Computed values

1. titanium tantalum carbide Ti₄TaC₅ in R-3m, no. 166: PET-OMat-S (machine-learned potential) softest optical mode frequency at q = 0 (negative if unstable) 102.9 cm-1
2. TaRuRhCo intermetallic in Pmmm, no. 47, +1.5% uniaxial strain along [010]: GGA-PBEsol softest optical mode frequency at q = 0 (negative if unstable) 131.0 cm-1
3. lead zirconium titanium selenide Pb₂ZrTiSe₆ in Cm, no. 8: GGA-PBEsol softest optical mode frequency at q = 0 (negative if unstable) -39.11 cm-1
4. manganese copper fluoride MnCuF₄ in Cmmm, no. 65: PET-OMat-S (machine-learned potential) softest optical mode frequency at q = 0 (negative if unstable) -175.5 cm-1
5. CdCl2 in P63mc, on the lattice of CdBr2: PBE+D3(BJ) softest optical mode frequency at q = 0 (negative if unstable) 13.93 cm-1, average high-frequency dielectric constant 3.144, zero-frequency electronic refractive index (directional average) 1.773, birefringence n_∥ − n_⊥ relative to the optic axis -0.255 [measured: unstrained CdCl2 (R-3m): refractive index 1.85 (at 589 nm, middle principal value)]
6. Co3Pt in Pm-3m, at 5 GPa: GGA-PBEsol softest optical mode frequency at q = 0 (negative if unstable) 126.8 cm-1
7. platinum iridium silicide Pt₃Ir₅Si₄ in P3m1, no. 156: MACE-MPA-0 (machine-learned potential) softest optical mode frequency at q = 0 (negative if unstable) 55.72 cm-1
8. Ge₂PbSi₇ in R3m, no. 160: GFN1-xTB (tight binding) softest optical mode frequency at q = 0 (negative if unstable) 29.00 cm-1
9. thorium silicide Th₃Si₂ in P4/mbm, no. 127, -2% biaxial strain in the (100) plane: GGA-PBEsol softest optical mode frequency at q = 0 (negative if unstable) 65.37 cm-1
10. Cu₂SSe in R3m, no. 160: GGA-PBE softest optical mode frequency at q = 0 (negative if unstable) 58.68 cm-1
11. Ta2NbN3 in R32, +1.6% biaxial strain in the (10-10) plane, other dimensions held: SevenNet-l3i5 (machine-learned potential) softest optical mode frequency at q = 0 (negative if unstable) 142.4 cm-1
12. AlInPSb in Pmm2, no. 25, -2% uniaxial strain along [001]: DFT-LDA softest optical mode frequency at q = 0 (negative if unstable) 64.26 cm-1
13. magnesium scandium boride MgScB₄ in Pmmm, no. 47: SevenNet-0 (machine-learned potential) softest optical mode frequency at q = 0 (negative if unstable) 168.2 cm-1
14. CuAu-ordered GaInSb₂ in P-4m2, no. 115, +5.4% shear strain between [110] and [001]: GGA-PBE softest optical mode frequency at q = 0 (negative if unstable) 42.47 cm-1
15. 2H β-GaSe: DFT-LDA softest optical mode frequency at q = 0 (negative if unstable) 11.71 cm-1
16. c-BP, -1.5% uniaxial strain along [111]: GGA-PBEsol softest optical mode frequency at q = 0 (negative if unstable) 814.1 cm-1, average high-frequency dielectric constant 9.341 [measured: unstrained BP (zinc-blende, F-43m): electronic permittivity 8.2]
17. tantalum tungsten molybdenum phosphide TaWMo₂P₄ in Cm, no. 8: SevenNet-0 (machine-learned potential) softest optical mode frequency at q = 0 (negative if unstable) 38.63 cm-1
18. Ag₅Cl₂PS₄ in Amm2, no. 38, -0.8% biaxial strain in the (010) plane: GGA-PBE softest optical mode frequency at q = 0 (negative if unstable) 20.43 cm-1, average high-frequency dielectric constant 6.338, zero-frequency electronic refractive index (directional average) 2.518
19. niobium germanide NbGe₂ in I4/mmm, no. 139, at 3 GPa: PET-OMAD-S (machine-learned potential) softest optical mode frequency at q = 0 (negative if unstable) 167.9 cm-1
20. indium aluminum oxide InAlO₃ in P6₃/mmc, no. 194: GGA-PBE softest optical mode frequency at q = 0 (negative if unstable) 90.58 cm-1, average high-frequency dielectric constant 3.970, zero-frequency electronic refractive index (directional average) 1.992, birefringence n_∥ − n_⊥ relative to the optic axis -0.050
21. Al₂PSb in R3m, no. 160: RPBE softest optical mode frequency at q = 0 (negative if unstable) 77.08 cm-1
22. Ba2ZrTiO6 in P4/mmm: DFT-LDA softest optical mode frequency at q = 0 (negative if unstable) -249.7 cm-1, average high-frequency dielectric constant 5.690, zero-frequency electronic refractive index (directional average) 2.385
23. MgGeN2 in R3m, +0.75% biaxial strain in the (0001) plane: GGA-PBEsol softest optical mode frequency at q = 0 (negative if unstable) 153.3 cm-1
24. SnSi5Ge6 in C2: GFN1-xTB (tight binding) softest optical mode frequency at q = 0 (negative if unstable) 55.82 cm-1